K<sub>2</sub>InCl<sub>5</sub>·H<sub>2</sub>O (space group Pnma), (2 1 0) surface plane, H-terminated, with KClO beneath
functional: r²SCAN
outer atoms move out from slab middle (H): 0.15 Å

zinc-blende gallium monophosphide, nearest-neighbor Mg<sub>Ga</sub>–Vac<sub>P</sub> pair
functional: HSE
transition level above valence band (+2/0): 0.30 eV
transition level below conduction band (+2/0): 1.94 eV
transition level above valence band (0/-1): 1.45 eV
transition level below conduction band (0/-1): 0.79 eV
transition level above valence band (-1/-2): 1.61 eV
transition level below conduction band (-1/-2): 0.63 eV

CsLa2CuSe4 (space group Cmcm), (130) surface, ending in half a plane of Cu over Cs, from the bulk band edges
functional: HSE
ionization energy: 4.68 eV

C<sub>8</sub>H<sub>16</sub>Mn<sub>3</sub>N<sub>6</sub>O<sub>16</sub> (space group P-1), (1 1 0) surface plane, terminated by a half layer of H, with a half layer of H and OH beneath, from the bulk band edges
functional: r2SCAN+U+rVV10
ionization energy: 5.05 eV